First-principles data

Cr (Pm-3n), (001) surface, 12.9 Å film
functional: vdW-DF3-opt2
remark: doubtful: it includes the strain energy of another functional's geometry
surface energy: 3.82 J/m²
lab value: Cr (bcc, Im-3m): mean surface energy = 2.2 J/m²

Pd₇Ni₅, slab model of the (100) surface, thickness ~11 Å, Au replacing the outermost Ni atoms
functional: r²SCAN
density of states within about 0.2 eV of the Fermi level: 0.759 states/eV per atom
spin polarisation near the Fermi level: -52.57 %
largest spin moment on one atom: 1.148 μB

tetragonal HfGaAl (P4/nmm, #129)
functional: HSE
remark: doubtful: it includes the strain energy of another functional's geometry
energy of formation: -0.44 eV per atom

tetragonal MnAgAl₂ (P4/mmm, #123)
functional: WC
net moment: 0.56 μB per atom

triclinic RbSbS₂ (P1̄, #2), point defect Pb(Sb) (site 2 of 2), 12.5% Pb doping
functional: DD-r2SCANH
calculated gap between filled and empty levels: 1.679 eV
net spin moment of the cell: 1 μB
largest spin moment on one atom: 0.211 μB

rhombohedral BaBiO3 (R-3)
functional: HSE
calculated smallest direct gap: 2.096 eV

orthorhombic Mg₈PdAu₂ (Immm, #71), (001) face, thickness t = 12.5 Å
functional: GGA-PBEsol
density of states within about 0.2 eV of the Fermi level: 0.385 states/eV per atom

monoclinic AgBrCl (Cm, #8), two-dimensional structure, 1L
functional: r2SCAN+D3(BJ)
remark: doubtful
work function: 6.48 eV